grain-boundary S in fcc Cu (Σ13 symmetric tilt, plane (320), axis [001]), replacing Cu, 1.45 solute atoms per nm²; PBEsol + Landauer transport (remark: the same calculation in r2SCAN missed its lab check on pure metals' clean boundaries; may not be converged); solute-induced increase in specific grain boundary resistance: 0.209 fΩ m²; specific resistance: 0.325 fΩ m²; average reflection probability R: 27.5 %; ballistic Landauer conductance per unit area: 0.8461 ×10¹⁵ S/m²
Ag at the Σ9 (114)[1-10] symmetric tilt grain boundary in bcc Mo, substituting for Mo, 1.19 solute atoms per nm²; r2SCAN + Landauer transport (remark: this method missed its lab check on pure metals' clean boundaries; may not be converged); solute-induced increase in specific grain boundary resistance: 0.033 fΩ m²; specific resistance: 0.924 fΩ m²; average reflection probability R: 53.2 %; ballistic Landauer conductance per unit area: 0.5757 ×10¹⁵ S/m²